hybrid DFT (HSE06) gives a carbon-for-lanthanum substitution (C_La) in A-La₂O₃ (total magnetization (μB): 3 for q = +4, 2 for q = +3, metastable minimum for q = +3) (remark: it has rearranged away from the named sites; the same atoms are lower as another defect; the spin is unsure; the host itself traps this carrier about as well) a transition level ε(3+/4+) measured from the VBM of 0.37 eV and a transition level ε(3+/4+) measured down from the CBM of 4.87 eV.
dielectric-dependent range-separated hybrid r2SCAN predicts that Cl-for-S substitution in the outer S layer of free-standing monolayer TiS₃ (remark: such values missed their lab check) has a transition level ε(0/1+) measured from the VBM of 0.77 eV, a transition level ε(0/1+) measured down from the CBM of 0.74 eV and a charge-state transition energy E(+1/0) on the absolute vacuum scale of -5.26 eV.
hybrid DFT (HSE06) gives a sulfur–bismuth defect pair (S_Ge–Bi_Ge) in Ge (M_tot = 1 μ_B at q = 0, M_tot = 0 μ_B at q = -1) (remark: it has rearranged away from the named sites; one charge is never the lowest (negative U)) a transition level ε(1-/0) measured from the VBM of 0.66 eV and a transition level ε(1-/0) measured down from the CBM of 0.13 eV.
hybrid DFT (HSE06) predicts that an antimony–sulfur defect pair (Sb_Si–S_Si) in Si (lowest formation energy configuration for each q) has a transition level ε(0/1+) measured from the VBM of 1.06 eV, a pressure coefficient of ε(+1/0) − EV of -7 meV/GPa and a pressure derivative of the (+1/0) level depth below the conduction-band minimum of -11 meV/GPa.
dielectric-dependent range-separated hybrid r2SCAN predicts that W substitutional at the Se site of freestanding single-layer 2H-MoSe₂ (remark: such values missed their lab check) has a transition level ε(1-/0) measured from the VBM of 1.63 eV, a transition level ε(1-/0) measured down from the CBM of 0.80 eV and a charge-state transition energy E(0/-1) on the absolute vacuum scale of -4.35 eV.
G0W0 from r2SCAN + r2SCAN+rVV10 relaxation energies gives a bismuth-for-sulfur substitution (Bi_S) in stibnite Sb₂S₃ (at the 4c position, 3 × Sb at ⟨d⟩ = 2.75 Å) (remark: spin-orbit coupling matters here, and is left out; not converged with the cell's size; not checked against measurements) a transition level ε(3+/5+) measured from the VBM of 0.43 eV.
DD-RSH-CAM gives a lithium-for-zirconium substitution (Li_Zr) in ordered Hf₀.₅Zr₀.₅O₂ in P1̄ (ordered alloy) (remark: a charge may not be stable) a transition level ε(0/1+) measured from the VBM of 2.20 eV, a transition level ε(0/1+) measured down from the CBM of 4.33 eV, a transition level ε(1-/0) measured from the VBM of 2.40 eV and a transition level ε(1-/0) measured down from the CBM of 4.12 eV.
G0W0 from r2SCAN + r2SCAN relaxation energies gives a gold-for-yttrium substitution (Au_Y) in YAl₃N₄ in Cm (ordered alloy) (remark: spin-orbit coupling matters here, and is left out; less sure for a partly filled d or f shell; the host's gap may be too narrow; not converged with the cell's size; not checked against measurements) a transition level ε(2-/1-) measured from the VBM of 2.46 eV.
HSE06 on r2SCAN geometries predicts that an interstitial Ir in OSG (SiCOH) (a quarter of bridging linkages CH₂) (averaged over the lowest-energy site in each cell) (remark: not checked against measurements; the glass is a bond-switching model) has a transition level ε(0/1+) measured from the VBM of 2.76 eV and a transition level ε(1-/0) measured from the VBM of 3.79 eV.
hybrid DFT (HSE06) gives interstitial P in Ge4Se3S in P-1 (an ordered alloy) (remark: a lower state may be missing; a charge may not be stable; this method missed its lab check) a transition level ε(1+/3+) measured from the VBM of 0.16 eV and a transition level ε(1+/3+) measured down from the CBM of 1.30 eV.
DD-RSH-CAM predicts that a silver-for-germanium substitution (Ag_Ge) in quartz-type GeO₂ (remark: not converged with the cell's size; less sure for a partly filled d or f shell; the carriers may be the host's own; a charge may not be stable; the host's gap may be too wide) has a transition level ε(3+/4+) measured from the VBM of 1.60 eV and a transition level ε(3+/4+) measured down from the CBM of 6.78 eV.
DFT (r2SCAN) gives a bismuth-for-silicon substitution (Bi_Si) in Si₂N₂O in Cmc2₁ (M_tot = 0 μ_B at q = -1, M_tot = 1 μ_B at q = -2) (remark: it has rearranged away from the named sites; one charge is never the lowest (negative U); this method missed its lab check) a transition level ε(2-/1-) measured from the VBM of 5.35 eV and a transition level ε(2-/1-) measured down from the CBM of 0.28 eV.
DD-RSH-CAM gives a hydrogen interstitial (Hᵢ) in 2H-MoTe₂ in P6₃/mmc (remark: this method missed its lab check) a transition level ε(0/1+) measured from the VBM of 0.72 eV and a transition level ε(0/1+) measured down from the CBM of 0.42 eV.
DFT (r2SCAN) predicts that an additional magnesium atom in an a-C:H matrix with 36 atomic percent hydrogen (averaged over the lowest-energy site in each cell) (remark: not checked against measurements; the glass is a bond-switching model; charge or spin leaves the guest in some cells; inside a band) has a transition level ε(1+/2+) measured from the VBM of -0.44 eV.
hybrid DFT (HSE06) gives a bismuth-for-sulfur substitution (Bi_S) in rock-salt PbS (remark: spin-orbit coupling matters here, and is left out; a charge may not be stable; this method missed its lab check) a transition level ε(1-/3+) measured from the VBM of 0.02 eV and a transition level ε(1-/3+) measured down from the CBM of 0.78 eV.
DD-r2SCAN gives a hydrogen–lanthanum defect pair (Hᵢ–La_Hf) in HfO₂ in Pca2₁ (lowest formation energy configuration for each q) (remark: not checked against measurements) a transition level ε(2-/0) measured from the VBM of 4.32 eV, a pressure coefficient of ε(0/-2) − EV of 5 meV/GPa and a pressure derivative of the (0/-2) level depth below the conduction-band minimum of 6 meV/GPa.
r2SCAN+rVV10 with HSE06 band edges gives an iridium-for-cadmium substitution (Ir_Cd) in ordered Mg₀.₇₅Cd₀.₂₅Te in P4̄3m (ordered alloy) (remark: spin-orbit coupling matters here, and is left out; less sure for a partly filled d or f shell; the host's gap may be too narrow) a transition level ε(0/1+) measured from the VBM of 0.80 eV, a transition level ε(0/1+) measured down from the CBM of 1.95 eV, a transition level ε(1-/0) measured from the VBM of 2.12 eV and a transition level ε(1-/0) measured down from the CBM of 0.63 eV.
r2SCAN+rVV10 with HSE06 band edges + a hydrogenic model with r2SCAN's band mass gives a silver interstitial (Agᵢ) in wurtzite CdSe in P6₃mc (remark: a lower state may be missing; spin-orbit coupling matters here, and is left out; less sure for a partly filled d or f shell) a transition level ε(0/1+) measured from the VBM of 1.57 eV and a transition level ε(0/1+) measured down from the CBM of 0.02 eV.
HISS predicts that Sb on Al's site in rhombohedral LaAlO3 in R-3c (net spin 1 μB at charge +1 and 0 μB at charge 0) (remark: one charge is never the lowest (negative U); this method missed its lab check) has a transition level ε(0/1+) measured from the VBM of 4.48 eV and a transition level ε(0/1+) measured down from the CBM of 1.68 eV.
G0W0 from r2SCAN + r2SCAN+rVV10 relaxation energies predicts that Br on Sb's site in Al2SbAs in P-4m2 (an ordered alloy) (remark: spin-orbit coupling matters here, and is left out; not converged with the cell's size; not checked against measurements) has a transition level ε(0/2+) measured from the VBM of 0.86 eV.
hybrid DFT (HSE06) predicts that a tin-for-arsenic substitution (Sn_As) in ordered In₀.₂₅Al₀.₇₅As in P4̄3m (ordered alloy) (remark: not checked against measurements) has a transition level ε(0/1+) measured from the VBM of 0.27 eV, a transition level ε(0/1+) measured down from the CBM of 1.88 eV, a transition level ε(1-/0) measured from the VBM of 0.71 eV and a transition level ε(1-/0) measured down from the CBM of 1.44 eV.
HSE06 on r2SCAN geometries gives an excess Ag atom in non-crystalline HfO₂ (averaged over the lowest-energy site in each cell) (remark: not checked against measurements; a learned potential made the glass; charge or spin leaves the guest in some cells) a transition level ε(1+/2+) measured from the VBM of 0.80 eV.
DD-r2SCAN predicts that a vacancy–beryllium defect pair (Vac_C–Be_C) in cubic diamond (C) (lowest formation energy configuration for each q) has a transition level ε(2-/1-) measured from the VBM of 2.73 eV, a pressure coefficient of ε(-1/-2) − EV of 6 meV/GPa and a pressure derivative of the (-1/-2) level depth below the conduction-band minimum of -1 meV/GPa.
hybrid DFT (HSE06) predicts that an aluminum–aluminum defect pair (Al_Sn–Al_Sn) in rutile SnO₂ (lowest formation energy configuration for each q) (remark: the pair may not be bound; not checked against measurements) has a transition level ε(2-/1-) measured from the VBM of 1.54 eV, a pressure coefficient of ε(-1/-2) − EV of 1 meV/GPa and a pressure derivative of the (-1/-2) level depth below the conduction-band minimum of 54 meV/GPa.
r2SCAN+rVV10 with HSE06 band edges gives a rhodium-for-molybdenum substitution (Rh_Mo) in 3R-MoS₂ in R3m (remark: less sure for a partly filled d or f shell) a transition level ε(0/1+) measured from the VBM of 0.35 eV, a transition level ε(0/1+) measured down from the CBM of 1.08 eV, a transition level ε(1-/0) measured from the VBM of 0.75 eV and a transition level ε(1-/0) measured down from the CBM of 0.68 eV.
DFT (r2SCAN) predicts that an extra Ir atom in hydrogenated amorphous silicon carbide (SiC:H) with 42% H (averaged over the lowest-energy site in each cell) (remark: not checked against measurements; the glass is a bond-switching model; charge or spin leaves the guest in some cells) has a transition level ε(0/1+) measured from the VBM of 0.62 eV and a transition level ε(1-/0) measured from the VBM of 1.40 eV.
DD-RSH-CAM gives an iron-for-zirconium substitution (Fe_Zr) in ordered PbZr₀.₅Ti₀.₅O₃ in R3m (remark: less sure for a partly filled d or f shell; the carriers may be the host's own; a charge may not be stable; this method missed its lab check) a transition level ε(3-/2-) measured from the VBM of 3.26 eV, a transition level ε(3-/2-) measured down from the CBM of 1.15 eV, a transition level ε(4-/3-) measured from the VBM of 3.52 eV and a transition level ε(4-/3-) measured down from the CBM of 0.90 eV.
DFT (r2SCAN) gives an excess Ir atom in non-crystalline GeSe (averaged over the lowest-energy site in each cell) (remark: not checked against measurements; a learned potential made the glass) a transition level ε(1+/3+) measured from the VBM of 0.11 eV and a transition level ε(1-/1+) measured from the VBM of 0.53 eV.
DD-RSH-CAM predicts that a strontium-for-zinc substitution (Sr_Zn) in sphalerite (ZnS) (remark: not converged with the cell's size) has a transition level ε(0/1+) measured from the VBM of 0.62 eV and a transition level ε(0/1+) measured down from the CBM of 3.48 eV.
DD-r2SCAN gives a phosphorus-for-oxygen substitution (P_O) in β-Ga₂O₃ in C2/m (O site in a shell of 3 Ga, mean radius 1.91 Å, charge states +2 and +1 with net moments of 1 μB and 0 μB respectively, the +1 state being metastable) (remark: one charge is never the lowest (negative U)) a transition level ε(1+/2+) measured from the VBM of 2.88 eV and a transition level ε(1+/2+) measured down from the CBM of 2.66 eV.
DD-r2SCAN predicts that a vacancy–arsenic defect pair (Vac_N–As_N) in GaN (total magnetization (μB): 0 for q = +3, 1 for q = +2, metastable minimum for q = +2) (remark: one charge is never the lowest (negative U)) has a transition level ε(2+/3+) measured from the VBM of 0.76 eV and a transition level ε(2+/3+) measured down from the CBM of 2.93 eV.
DFT (r2SCAN) gives N on O's site in ZrSiO4 in I41/amd (net spin 0 μB at charge +1 and 1 μB at charge 0) (remark: one charge is never the lowest (negative U); the same atoms are lower as another defect; the spin is unsure; this method missed its lab check) a transition level ε(0/1+) measured from the VBM of 0.43 eV and a transition level ε(0/1+) measured down from the CBM of 4.81 eV.